| compound | space group | case | theory | remark | result |
|---|---|---|---|---|---|
| 4H-silicon carbide | - | interstitial titanium atom, 4H polytype, charge +1, spin 3/2, about C3v symmetry, nucleus: Si with 4 C at 1.86 to 1.97 Å and 1 Ti at 2.47 Å, 2.47 Å from the atom with the most spin, mean of 3 alike | r2SCAN on HSE06 geometries | - | spin density integrated over the atom's Voronoi cell 0.074 electrons |
| silicon-I | - | pair made of an interstitial copper atom and substitutional zinc, charge 0, spin 1/2, about Cs symmetry, nucleus: Cu with 1 Zn at 2.32 Å and 7 Si at 2.52 to 2.89 Å, part of the defect, 2.53 Å from the atom with the most spin | hybrid DFT (HSE06) | - | spin density integrated over the atom's Voronoi cell 0.056 electrons; integrated s spin density inside the atomic PAW sphere -0.003 electrons; p-projected spin magnetization within the atom's PAW sphere 0.003 electrons; integrated d spin density inside the atomic PAW sphere 0.049 electrons |
| zinc-blende SiGe | F-43m, no. 216 | interstitial iron atom, an ordered alloy, charge +1, spin 3/2, about C3v symmetry, nucleus: Si with 4 Ge at 2.40 Å, 4.65 Å from the atom with the most spin, mean of 3 alike | r2SCAN on HSE06 geometries | - | spin density integrated over the atom's Voronoi cell 0.007 electrons |
| m-hafnia | - | interstitial cobalt atom, charge 0, spin 1/2, about C1 symmetry, nucleus: Co with 4 O at 1.92 to 2.16 Å and 5 Hf at 2.60 to 2.75 Å, part of the defect and with the most spin | hybrid DFT (HSE06) | - | spin density integrated over the atom's Voronoi cell 1.441 electrons; integrated s spin density inside the atomic PAW sphere -0.013 electrons; p-projected spin magnetization within the atom's PAW sphere -0.024 electrons; integrated d spin density inside the atomic PAW sphere 1.501 electrons |
| β-silicon nitride | - | pair made of a nitrogen vacancy defect and carbon incorporated on the silicon sublattice, charge 0, spin 1/2, on the N site with 3 Si at a mean 1.73 Å, about Cs symmetry, nucleus: Si with 4 N at 1.72 to 1.76 Å, 2.83 Å from the atom with the most spin, mean of 2 alike | DD-PBE0 on HSE06 geometries | - | spin density integrated over the atom's Voronoi cell 0.017 electrons |
| alpha-quartz SiO2 | P3221 | Mg on Si's site next to a vacancy of O, charge +1, spin 1/2, about C1 symmetry, nucleus: Si with 4 O at 1.58 to 1.81 Å, part of the defect, 5.81 Å from the atom with the most spin | hybrid DFT (HSE06) | HSE06, which gave the structure, may spread the hole too far | spin density integrated over the atom's Voronoi cell 0.000 electrons |
| HZO | Pc, no. 7 | pair made of an oxygen interstitial and an interstitial hydrogen atom, polar orthorhombic phase, Hf and Zr in alternate (001) planes, charge 0, spin 1/2, about C1 symmetry, nucleus: Hf with 7 O at 2.02 to 2.25 Å, 2.08 Å from the atom with the most spin | DD-PBE0 on HSE06 geometries | this charge is never the stable one | spin density integrated over the atom's Voronoi cell -0.013 electrons |
| anatase titania | I4₁/amd, no. 141 | iron incorporated on the titanium sublattice, charge +2, spin 2, about Cs symmetry, nucleus: Ti with 6 O at 1.89 to 2.03 Å, 3.02 Å from the atom with the most spin | DD-PBE0 on HSE06 geometries | a lower, rearranged state exists | spin density integrated over the atom's Voronoi cell 0.005 electrons |
| hafnon (hafnium orthosilicate) | - | pair made of an oxygen vacancy defect and nitrogen incorporated on the oxygen sublattice, charge +2, spin 1/2, about Cs symmetry, nucleus: Hf with 6 O at 2.04 to 2.32 Å and 1 N at 2.20 Å, 2.2 Å from the atom with the most spin | DD-PBE0 on HSE06 geometries | - | spin density integrated over the atom's Voronoi cell -0.007 electrons |
| zinc-blende gallium(III) phosphide | - | pair made of a phosphorus vacancy defect and a gallium vacancy defect, charge -1, spin 1/2, about Cs symmetry, nucleus: Ga with 4 P at 2.36 to 2.39 Å, 6.78 Å from the atom with the most spin | r2SCAN on HSE06 geometries | this charge is never the stable one | spin density integrated over the atom's Voronoi cell 0.006 electrons |
| zinc-blende GaAs | F-43m | vacancy of As next to interstitial H, charge -1, spin 1/2, about C1 symmetry, nucleus: Ga with 1 H at 1.58 Å and 3 As at 2.44 to 2.47 Å, 3.92 Å from the atom with the most spin | PBEsol on HSE06 geometries | this charge is never the stable one | spin density integrated over the atom's Voronoi cell 0.013 electrons |